## Zn_Si near the a-SiO2/a-InGaZnO4 interface, z = 2.3 Å into a-SiO2 (z = 0 at interface 1), bonding neighbors: 4 O
DFT-r2SCAN results
remark: one site in one model; one charge is only metastable; the same calculation in HSE06 missed its lab check
transition level above valence band of amorphous InGaZnO4 (-1/-2): 1.76 eV